triclinic K2Mg(CO3)(HCO3)2·H2O (P1) by PBE0 => net moment 0.0 μB/atom
trigonal LuCuZn3Te5 (P3m1) by r2SCAN => net moment 0.0 μB/atom
monoclinic KV2O4 (P21/m) by PBE => net moment 0.4 μB/atom
orthorhombic SrFe2N3 (Cmc21) by r2SCAN => net moment 0.0 μB/atom
hexagonal YMn6Sn6 (P6/mmm) by r2SCAN+rVV10 (remark: the magnetic order is undecided) => net moment 1.6 μB/atom
Ba2PtTe (Fm-3m) by r2SCAN+rVV10 => net moment 0.0 μB/atom
rhombohedral RbOsCl6 (R-3) by r2SCAN+rVV10 => net moment 0.0 μB/atom
trigonal LaGeTaO6 (P312) by PBE => net moment 0.0 μB/atom
Np2O2Te (I4/mmm) by PBE => net moment 1.6 μB/atom
cubic Cd3As2 (Pn-3m) by r2SCAN+rVV10 => net moment 0.0 μB/atom
Sr5Cr4O9 (I-4m2) by r2SCAN => net moment 0.0 μB/atom
tetragonal Hf2OsB2 (P4/mbm) by r2SCAN => net moment 0.0 μB/atom
perovskite BaUO3 (Pnma) by r2SCAN => net moment 0.4 μB/atom
orthorhombic CsSi2O3N (Imma) by r2SCAN+rVV10 => net moment 0.0 μB/atom
RbLiCrO4 (P63) by r2SCAN+rVV10 => net moment 0.0 μB/atom
cubic TiRe2Si (Fm-3m) by PBE => net moment 0.0 μB/atom
tetragonal Ti7Ga5 (P4/mmm) by r2SCAN => net moment 0.0 μB/atom
tetragonal Sc2Ga3 (P4/m) by r2SCAN => net moment 0.0 μB/atom
triclinic MgZnB2O5 (P-1) by r2SCAN+rVV10 => net moment 0.0 μB/atom
tetragonal SrEuRh4P4 (P4/mmm) by r2SCAN => net moment 0.0 μB/atom
rhombohedral ScZrP2 (R-3m) by r2SCAN => net moment 0.0 μB/atom
RbAuS2 (Pmmm) by r2SCAN => net moment 0.0 μB/atom
monoclinic Ca4Fe2Al2O11 (C2) by r2SCAN => net moment 0.0 μB/atom
tetragonal V2Pt (I4/mmm) by PBE => net moment 0.0 μB/atom
NiAs-type CrSe (P63/mmc) by r2SCAN+rVV10 => net moment 2.0 μB/atom
orthorhombic C2N2SeS2 (Pnma) by r2SCAN+D4 => net moment 0.0 μB/atom
monoclinic NaMgZr2F11 (Cm) by r2SCAN => net moment 0.0 μB/atom
V3AlN (Pm-3m) by r2SCAN => net moment 0.0 μB/atom
orthorhombic EuGe (Cmcm) by r2SCAN+rVV10 => net moment 3.6 μB/atom
hexagonal LuZnSi (P63/mmc) by r2SCAN => net moment 0.0 μB/atom
BaThI6 (R3) by r2SCAN => net moment 0.0 μB/atom
orthorhombic LaWO3N (Ima2) by r2SCAN => net moment 0.0 μB/atom